Q: What does r²SCAN with spin–orbit coupling give for holes in In2Se5 (Cc)?
A: The thermoelectric power (TEP) at 900 K with doping of 1e+18 per cubic centimetre is 720 uV/K, the thermoelectric power (TEP) at 900 K with doping of 1e+19 per cubic centimetre is 524 uV/K, the thermoelectric power (TEP) at 900 K with doping of 1e+20 per cubic centimetre is 326 uV/K and the thermoelectric power (TEP) at 900 K with doping of 1e+21 per cubic centimetre is 136 uV/K.